DFT results

[HSE06] Cs2InAlH6 [Fm-3m]: calculated E_g = 1.1 eV
[PBE] B2 ScCd [Pm-3m]: calculated E_g = 0.0 eV
[r²SCAN+U] monoclinic Fe5Li9F20 [C2, #5]: calculated E_g = 0.8 eV
[r²SCAN+U] orthorhombic Fe2K7F11 [Cmmm, #65]: calculated E_g = 3.0 eV
[r²SCAN+rVV10] triclinic Hf2LuCsO6 [P-1, #2]: calculated E_g = 5.1 eV
[r2SCAN] tetragonal AlNbZr [P4/nmm, #129]: calculated E_g = 0.0 eV
[r²SCAN+rVV10] hexagonal NdP3O9·3H2O [P-6, #174] (remark: 4f levels left out): calculated E_g = 6.1 eV
[HSE06] hexagonal Mn4MgSe5 [P63/mmc, #194]: calculated E_g = 2.2 eV
[HSE06] rhombohedral YbSrO2 [R-3m, #166]: calculated E_g = 0.8 eV
[r2SCAN] monoclinic BiPbNaTe3 [Cm, #8]: calculated E_g = 0.8 eV
[PBE] ZrMnSiH [P4/nmm], no spin: calculated E_g = 0.0 eV
[HSE06] hexagonal Lu3NS3 [P63/m, #176]: calculated E_g = 2.5 eV
[HSE06] cubic SrRa3Te4 [Pm-3m, #221]: calculated E_g = 2.5 eV
[r²SCANh] trigonal Hf2Ba3GeO9 [P-3m1, #164]: calculated E_g = 5.5 eV
[r2SCAN] monoclinic TaB3 [C2/m, #12]: calculated E_g = 0.0 eV
[PBE] cubic CrEuN3 [Pm-3m, #221]: calculated E_g = 0.0 eV